Task: estimate the r2SCAN result for C₂H₉N₄Te₄P (Cc).
Answer: electron effective mass 1.08 m_0

Task: estimate the r²SCAN+rVV10 result for Y₄Al₃N₇ (R3m).
Answer: electron effective mass 0.34 m_0

Q: What does PBEsol give for KZnN₃O₆ (R3) (remark: doubtful)?
A: The electron effective mass is 4.04 m_0.

Q: What does r2SCAN give for SnSiO4 (F-43m)?
A: The electron effective mass is 0.51 m_0.

Q: What does r2SCAN give for Ca6HfS8 (Fm-3m)?
A: The electron effective mass is 0.57 m_0.

Task: estimate the LDA result for Ge₈H₂₆Al₂N₄ (P1̄).
Answer: electron effective mass 0.61 m_0

Task: estimate the mTASK result for MgHg₂Zn₃Te₆ (P3m1).
Answer: electron effective mass 0.11 m_0

Q: What does PBEsol+D3(BJ) give for CH₄N₂O (P4̄2₁m) (at 3 GPa)?
A: The electron effective mass is 1.86 m_0.

Q: What does r2SCAN give for Mg₃La₂O₆ (R3m)?
A: The electron effective mass is 0.61 m_0.

Q: What does HSE06+D3 give for C₁₄H₁₂Br₄ (P1̄) (at 1 GPa)?
A: The electron effective mass is 0.97 m_0.

Task: estimate the rVV10 result for C₆H₅NO₃ (P2₁/m) (at 1 GPa).
Answer: electron effective mass 2.13 m_0

Q: What does r2SCAN give for Sc₂C₃N₆ (R3̄c) (at 5 GPa)?
A: The electron effective mass is 1.46 m_0.

Q: What does GLLB-SC give for W2Mo2SSe7 (P3m1) (+0.5% biaxial strain in the (0001) plane)?
A: The electron effective mass is 0.63 m_0.

Task: estimate the PBEsol result for Hf2TiSiO8 (Cmm2) (remark: doubtful).
Answer: electron effective mass 1.37 m_0

Q: What does SG4 give for C₂H₅O₃Re (P2₁/c) (at 3 GPa) (remark: doubtful)?
A: The electron effective mass is 4.57 m_0.

Q: What does vdW-DF give for Zn₂SnGeO₆ (R3)?
A: The electron effective mass is 0.17 m_0.